Simulation summary

Formula & System & Theory & Remark & Log10 of the rate constant of crossing the barrier in s⁻¹ (from the adsorbed state, 300 °C) & Log10 of the rate constant of crossing the barrier in s⁻¹ (from the adsorbed state, 400 °C) \\
\hline
(101) surface of α-cristobalite SiO2 with 4.9 Q³ silanols per nm² & reaction O-BH2* + H2O → O-BH(OH)* + H2 (co-reactant's ligand exchange; following O-H* + BH3 → O-BH2* + H2; the grafted B is bonded to one O of the surface), simulation cell of area 1.63 nm² & transition-state theory on RPBE//r²SCAN+rVV10 & r2SCAN+rVV10 missed its lab check on barriers & 6.4 & 7.2 \\